Simulation summary

crystal & case & functional & remark & result \\
\hline
In on Al's site near the interface of amorphous Al2O3 on amorphous InGaZn4O7 & 0.9 Å into the amorphous Al2O3 from interface 1, at a site bonded to 4 O & HSE06 hybrid DFT & one site in one model; this method missed its lab check & isotropic O-17 hyperfine coupling of the atom with the most spin (charge state +1) -45.9 MHz \\
interstitial oxygen near the interface between amorphous HfO$_{2}$ and the underlying amorphous In$_{3}$GaZn$_{2}$O$_{8}$ & 1.0 Å into the amorphous HfO2 from interface 1, bonded to 1 In + 2 O at charge +2, bonded to 1 Hf + 1 In + 1 Zn at charge -2 & HSE06 hybrid DFT & one site in one model; this method missed its lab check & isotropic O-17 hyperfine coupling of the atom with the most spin (charge state +1) -52.8 MHz \\
an O vacancy with added Cl near the interface of amorphous SiO2 on amorphous InGaZnO4 & 0.8 Å into the amorphous InGaZnO4 from interface 1 & HSE06 hybrid DFT & one site in one model; this method missed its lab check & isotropic O-17 hyperfine coupling of the atom with the most spin (charge state +2) -29.0 MHz \\
Si dangling bond (backed by three O) with added O near the interface of SiO2 on the polar faces of 4H-SiC & 4.6 Å deep in amorphous SiO$_{2}$ measured from interface 1, SiO$_{2}$ on the (0001) Si face of 4H-SiC & HSE06 hybrid DFT & one site in one model; this method missed its lab check & isotropic O-17 hyperfine coupling of the atom with the most spin (charge state 0) -36.2 MHz \\
interstitial O near the interface of amorphous HfO2 on amorphous SiO2 & 0.3 Å into the amorphous HfO2 from interface 2, bonded to 2 O at charge +2, bonded to 1 Hf + 1 Si at charge -2 & HSE06 hybrid DFT & one site in one model; the defect moves or rebonds away from this site; this method missed its lab check & isotropic O-17 hyperfine coupling of the atom with the most spin (charge state -1) -33.1 MHz \\
near-interface oxygen vacancy in the a-HfO$_{2}$/a-In$_{2}$O$_{3}$ stack with 2 La substituted for 2 Hf next to the vacancy & distance from interface 1 into the amorphous HfO$_{2}$: 1.0 Å & HSE06 hybrid DFT & one site in one model; this method missed its lab check & isotropic O-17 hyperfine coupling of the atom with the most spin (charge state +1) -71.5 MHz \\